DFT results

* orthorhombic K$_{2}$PO$_{3}$F [Pnma], uniaxial [100] strain of +1.2%: r²SCAN CBM effective mass 0.53 mₑ